Calculated properties

rhombohedral LaAlO3, copper-on-aluminum substitution (CuAl), net magnetization 1 μB (q = -1), 0 μB (q = -2)
functional: HISS
remark: this method missed its lab check
transition level ε(2−/−) measured from the VBM: 4.91 eV
transition level ε(2−/−) measured down from the CBM: 1.25 eV

Ru interstitial in a-As2Se3, lowest-energy site per supercell, averaged over supercells
functional: r2SCAN meta-GGA
remark: not checked against measurements; a learned potential made the glass; the guest binds to a flaw of the glass in some cells; inside a band
transition level ε(2+/4+) measured from the VBM: -0.27 eV